Computed values

## Cu2AgPS4 (Pmn21, no. 31), substitutional Ni on the Ag site (NiAg), 1 in every 4 substituted
r2SCAN results
ΔE_sub: 0.26 eV

## Zn2BaGeSi (I4mm, no. 107), substitutional La on the Ba site (LaBa), 1 in every 5 substituted
SG4 results
ΔE_sub: -0.32 eV

## VHfF6 (Fm-3m, no. 225), substitutional Ti on the vanadium site (Ti_V), 1 in every 4 substituted
r²SCAN+rVV10 results
ΔE_sub: 0.02 eV

## Zr3C2O (C2/m, no. 12), substitutional F on the O site (FO), 1 in every 6 substituted
r²SCAN+rVV10 results
ΔE_sub: 1.30 eV

## Ga3RhSc2 (P63/mmc, no. 194), substitutional Zn on the Ga site (ZnGa), 1 in every 18 substituted
PBEsol results
ΔE_sub: 0.31 eV

## Ga3Co4Fe (P4/mmm, no. 123), substitutional Cu on the Fe site (CuFe), 1 in every 4 substituted
r2SCAN results
remark: doubtful
ΔE_sub: 1.34 eV

## SrMg11Pt (C2/m), La substituting for Sr, 1 in 4
OFR2 results
remark: doubtful: it includes the strain energy of another functional's geometry
ΔE_sub: -0.43 eV

## ZnMg5O6 (R32, no. 155), substitutional H on the O site (HO) (site 1 of 3), 1 in every 24 substituted
LDA results
remark: doubtful: it includes the strain energy of another functional's geometry
ΔE_sub: 6.70 eV